## 2H-MoS2 (P63/mmc), Cl on S's site next to a vacancy of Mo, 2H polytype, at the measured lattice, charge -3, atom: Mo with 5 S at 2.34 to 2.40 Å and 1 Cl at 2.45 Å, 2.5 Å from the defect
DFT (r2SCAN) results
Mo Bader charge q (ground state): 1.30 e
Δq_Bader(Mo) relative to the pristine bulk: 0.06 e